Simulation summary

Q: What does r2SCAN give for Ir2AgZn2B2 in I4/mmm?
A: The heat of formation is -0.25 eV per atom.

Q: What does r2SCAN give for SrMgPt in Pnma?
A: The heat of formation is -0.80 eV per atom.

Task: estimate the DFT code (r2SCAN) result for F/Br co-terminated 3C-SiC(111) (Si face, θ_F = 2/3, θ_Br = 1/3).
Answer: surface electron affinity 5.81 eV

Task: estimate the DFT code (PBEsol) result for MoSe2: monolayer MoSe2 with 1 Mo, 1 Ti and 1 H added, structure 32ed57.
Answer: ΔE vs. initial structure -2.18 eV

Task: estimate the PBE result for YRh<sub>3</sub>C in Pm-3m.
Answer: net magnetic moment μ 0.00 Bohr magnetons per atom

Task: estimate the Quantum ESPRESSO (PBE, unrelaxed) result for the AgMg (B<sub>2</sub>) phase at Mg richness 0.5.
Answer: avg. surface energy 0.833 J m-2, {100} facet fraction 18.8 % and exposure percentage of the dominant crystal planes 80.7 %

Task: estimate the r2SCAN result for MgPdCl<sub>4</sub> in P-1.
Answer: net magnetic moment μ 0.00 Bohr magnetons per atom

Task: estimate the r2SCAN+rVV10 result for Cs<sub>2</sub>YbI<sub>2</sub>F<sub>2</sub> in I4/mmm.
Answer: net magnetic moment μ 0.00 Bohr magnetons per atom